## NbIr$_8$ (space group I4/mmm, No. 139)
DFT-PBEsol results
remark: without LO-TO splitting
highest optical phonon frequency at Γ: 237 1/cm